{"compound": "calcium-substituted zincblende Al0.75Sc0.25N with a cation-site dopant fraction of 18.8% balanced by vacancies at 6.25% of the nitrogen positions", "system": "stress-free, Al27Sc12Ca9N45 SQS supercell, one configuration", "method": "r²SCAN", "remark": "not checked against measurements", "energy relative to the wurtzite phase [meV per formula unit]": 97.5}
{"compound": "wurtzite Al0.67Sc0.33N(0001) film sandwiched between two Al(111) electrodes under short-circuit boundary conditions", "system": "t_FE = 16 cation layers, ordered alloy (minority-cation zigzag chains), Al (fcc) strained to the FE, abrupt interfaces, single domain", "method": "r2SCAN+rVV10", "remark": "not checked against measurements", "lowest eigenvalue of the in-plane strain tensor of the electrode matched to the film (tension positive) [%]": 0.0, "maximum in-plane principal strain applied to the electrode to match the film (positive for tension) [%]": 0.5}